Task: estimate the MACE-MPA-0 (machine-learned potential) result for the (001) surface of MnCoSi (Pnma) (6.8 Å film).
Answer: surface energy per unit area 2.21 J/m2

Task: estimate the DFT-LDA result for the (110) surface of ScPdZnAl (F-43m) (11.3 Å film) (remark: doubtful: it includes the strain energy of another functional's geometry).
Answer: surface energy per unit area 1.75 J/m2

Task: estimate the PBEsol+D3(BJ) result for the (100) surface of B2Te5 (I4/m) (3.8 Å film) (remark: doubtful: it includes the strain energy of another functional's geometry).
Answer: surface energy per unit area 0.63 J/m2

Q: What does GGA-PBE give for the (110) facet of WGeSi (I4mm) (4.6 Å film) (remark: doubtful: it includes the strain energy of another functional's geometry)?
A: The surface energy per unit area is 1.90 J/m2.

Task: estimate the GGA-PBE result for the (11-20) facet of K2PdC2 (P-3m1) (10.4 Å film).
Answer: surface energy per unit area 0.32 J/m2

Q: What does r²SCAN give for the (110) facet of AuIn (P4/mmm) (13.4 Å film) (remark: doubtful: it includes the strain energy of another functional's geometry)?
A: The surface energy per unit area is 0.43 J/m2.

Task: estimate the r²SCAN result for the (100) facet of Mg2SnO4 (Pbam) (7.8 Å film).
Answer: surface energy per unit area 1.78 J/m2

Q: What does GGA-PBE give for the (110) surface of Sc2PtZn (Fm-3m) (4.6 Å film) (remark: doubtful: it includes the strain energy of another functional's geometry)?
A: The surface energy per unit area is 1.16 J/m2.

Q: What does DFT-LDA give for the (100) surface of CdHgS2 (Pmn21) (4.2 Å film) (remark: doubtful: it includes the strain energy of another functional's geometry)?
A: The surface energy per unit area is 0.36 J/m2.

Task: estimate the GGA-PBE result for the (100) surface of Mg5CdO6 (C2/m) (9.2 Å film).
Answer: surface energy per unit area 2.16 J/m2

Q: What does SevenNet-0+D3(BJ) (machine-learned potential) give for the (11-20) surface of HgCdSe2 (P3m1) (6.6 Å film)?
A: The surface energy per unit area is 0.34 J/m2.

Q: What does DFT-LDA give for the (0001) surface of rhombohedral Bi (R-3m) (15.3 Å film)?
A: The surface energy per unit area is 0.37 J/m2.
In experiments on Bi (phase not stated), the mean surface energy is 0.55 J/m² (523 K, approximate value).

Task: estimate the LDA (VWN) result for the (110) surface of B2 AuMg (Pm-3m) (9.2 Å film) (remark: doubtful: it includes the strain energy of another functional's geometry).
Answer: surface energy per unit area 1.06 J/m2

Task: estimate the PET-MAD-S 1.6 (machine-learned potential) result for the (11-20) facet of ZnSiBi2 (R3m) (9.0 Å film).
Answer: surface energy per unit area 0.40 J/m2

Task: estimate the r²SCAN result for the (100) facet of ordered SrHf0.5Zr0.5O3 (I4/m) (5.8 Å film) (remark: doubtful: it includes the strain energy of another functional's geometry).
Answer: surface energy per unit area 1.17 J/m2

Q: What does GGA-PBEsol give for the (001) facet of ordered W0.5Mo0.5 (Imma) (13.5 Å film) (remark: doubtful: it includes the strain energy of another functional's geometry)?
A: The surface energy per unit area is 3.38 J/m2.